Calculated properties

[TM] PdSe5 (space group C2/m, #12) (remark: doubtful: it relaxed to a cell whose proportions differ from the given one's by over 8%): volume = 22 Å³ per atom
[r²SCAN] SnPbMg2Se2Te2 (space group P3m1, #156): hole mass (harmonic mean over directions) = 0.534 m_e, median energy of the optical transitions = 4.053 eV
[HSE06] ordered Si0.5Sn0.5 (space group I-4, #82), +1.6% biaxial strain in the (001) plane: lattice constant a = 9.598 Å, lattice constant c = 5.908 Å, density = 4.479 g/cm³, mean distance to the nearest neighbour = 2.527 Å, shortest distance from Sn to its first shell of neighbours = 2.615 Å, longest distance from Sn to its first shell of neighbours = 2.797 Å
[HSE12] CoPd4In3 (space group P2/m, #10): density of states within about 0.4 eV of the Fermi level = 0.251 states/eV per atom, largest spin moment on one atom = 2.005 μB
[vdW-DF-cx] skippenite (Bi2Se2Te) (space group R-3m), +1.5% biaxial strain in the (11-20) plane: mean electron mass = 0.14 electron masses
[PBEsol] Si3CGe2 (space group P-4m2, #115): volume = 17 Å³ per atom
[SOGGA11] Sc2TiO5 (space group Cmcm, #63), +1.6% biaxial strain in the (001) plane: calculated smallest direct gap = 3.307 eV
[PBEsol] FeCo2Pt (space group P4/mmm, #123): energy of formation = -0.1 eV per atom
[MEAM (force field)] MnNi (space group Cmmm): bulk modulus = 162 GPa
[HSE06] BaSr2CaS4 (space group Cmmm, #65): lattice constant a = 8.563 Å, lattice constant b = 12.10 Å, lattice constant c = 4.272 Å, density = 3.609 g/cm³, mean distance to the nearest neighbour = 2.973 Å, shortest distance from Ba to its first shell of neighbours = 3.128 Å
[TM] Hf3Pd2Sn3 (space group P-62m) (remark: doubtful: it includes the strain energy of another functional's geometry): energy of formation = -0.6 eV per atom
[rev-vdW-DF2] α-N (space group Pa-3), +1.5% shear strain between [001] and [110]: mean distance to the nearest neighbour = 1.111 Å, shortest distance from N to its first shell of neighbours = 1.111 Å, longest distance from N to its first shell of neighbours = 1.111 Å
[vdW-DF] Ba5SrLa2In8 (space group I4/mmm, #139), +2% biaxial strain in the (100) plane: density of states within about 0.4 eV of the Fermi level = 0.739 states/eV per atom
[N12] Pb4Sn3Se2Te5 (space group R3m, #160), -2.25% biaxial strain in the (0001) plane: calculated band gap = 0.2 eV
[PET-OMat-S (machine-learned potential)] Cd3Mg2Se3TeS (space group Cm, #8): shear modulus (Hill average) = 15.85 GPa, Young's modulus (Hill average) = 42.39 GPa, Poisson's ratio (Hill average) = 0.337, longitudinal speed of sound in a polycrystal = 3.794 km/s, transverse speed of sound in a polycrystal = 1.882 km/s, elastic Debye temperature = 204.6 K
[PBEsol] Ta2Rh2GaAl (space group P-6m2, #187): bulk modulus = 212 GPa
[LDA] GaAlAsSb (space group P3m1, #156): shear modulus (Hill average) = 34.76 GPa, Young's modulus (Hill average) = 87.81 GPa, elastic constant C11 = 109.8 GPa, elastic constant C12 = 40.88 GPa, elastic constant C13 = 29.24 GPa, elastic constant C33 = 138.3 GPa
[HLE17] CuO2F (space group C2221, #20), -3% biaxial strain in the (001) plane, other dimensions held: density of states within about 0.2 eV of the Fermi level = 0.180 states/eV per atom
[rVV10] MnIrO4 (space group P2/m, #10): volume = 12 Å³ per atom
[PET-MAD-S 1.6 (machine-learned potential)] Sc2Cu2Al2InSn (space group Cmmm, #65): volume = 18 Å³ per atom
[MACE-MPA-0 (machine-learned potential)] SmFe2C2 (space group I4/mmm, #139), +3% biaxial strain in the (100) plane, other dimensions held: energy relative to the unstrained cell = 23.90 meV/atom, mean in-plane stress, positive in tension = 9.998 GPa
[PBEsol] ordered Fe3Sn0.5Si0.5 (space group P4/mmm, #123), +2.4% uniaxial strain along [110]: density of states within about 0.2 eV of the Fermi level = 0.809 states/eV per atom, spin polarisation near the Fermi level = -23.21 %, largest spin moment on one atom = 2.610 μB, energy relative to the unstrained cell = 1.879 meV/atom, uniaxial stress, positive in tension = 1.486 GPa
[PET-OMAD-S (machine-learned potential)] Sn4SeS5Te2 (space group P1, #1) (remark: doubtful: it includes the strain energy of another functional's geometry): energy of formation = -0.3 eV per atom
[PBEsol] Mg5Y3 (space group I4/mmm, #139): energy of formation = -0.1 eV per atom
[PBEsol] CoPt7 (space group I4/mmm, #139), -0.8% biaxial strain in the (001) plane: strain normal to the (001) plane = 0.971 %
[MACE-MPA-0 (machine-learned potential)] Sr2SnO2S2 (space group C2/m, #12): bulk modulus = 54 GPa
[PBEsol] La4Ni3PtO10 (space group P-1, #2), -3% biaxial strain in the (001) plane: volume = 12 Å³ per atom
[PBEsol] Ga4C3 (space group R-3m, #166), on the lattice of Al4C3: bulk modulus = 199 GPa
[HSE06] CdSiN2 (space group I-42d), +2.4% biaxial strain in the (001) plane: calculated smallest direct gap = 3.541 eV, hole mass (harmonic mean over directions) = 1.286 m_e, energy relative to the unstrained cell = 8.713 meV/atom, mean in-plane stress, positive in tension = 4.911 GPa
[PBEsol] MgLa2O4 (space group Cmce, #64): volume = 14 Å³ per atom
[PBEsol] Mn5In (space group Cmmm, #65), +2% uniaxial strain along [010], other dimensions held: calculated band gap = 0.0 eV
[PBEsol+DMFT] Ni2Pt (space group P-3m1, #164), on the lattice of Ir2Pt: largest lasting moment of a d shell in the paramagnet = 0.643 μB, largest instantaneous moment of a d shell = 1.067 μB, mass enhancement of the quasiparticles = 3.542